Computed values

When orthorhombic Sn₃SeS₂ (Pnma) is calculated with DFT (r2SCAN), the ρ_calc is 5.21 g/cc, the signed distance to the hull of all other phases (positive above) is 3 meV per atom and the cohesive energy per atom is 3.51 eV per atom.
When perovskite CsCaH₃ (Pm3̄m) is calculated with r2SCAN+rVV10, the ρ_calc is 3.05 g/cc, the signed distance to the hull of all other phases (positive above) is 5 meV per atom and the cohesive energy per atom is 2.54 eV per atom.